Computed values

[r2SCAN] In4GaSb5 (space group R3m), neutral Sb vacancy (site 2 of 5), 30-atom cell, from the pure elements (remark: doubtful: it includes the strain energy of another functional's geometry): formation energy = 2.61 eV
[WC] tetrataenite (FeNi), (110)-oriented surface, slab thickness = 8.7 Å: D(E) averaged from about 0.2 eV below to about 0.2 eV above E_F = 0.877 states/eV per atom, DOS spin polarization near E_F = -54.26 %, largest single-site spin moment (m_max) = 2.905 μB
[PBE] TaSe2 (tantalum(IV) selenide), neutral Se vacancy (VSe) in a sheet, calculated in a cell of 36 atoms (remark: doubtful): electron work function = 4.75 eV
[PBE] AgCuZn2 (space group P4/mmm): D(E) averaged from about 0.2 eV below to about 0.2 eV above E_F = 0.255 states/eV per atom, average Fermi velocity = 11.97 10⁵ m/s, Voigt–Reuss–Hill shear modulus = 27.75 GPa, Young's modulus (Voigt–Reuss–Hill average) = 76.27 GPa, elastic stiffness constant C11 = 113.4 GPa, elastic stiffness constant C12 = 94.96 GPa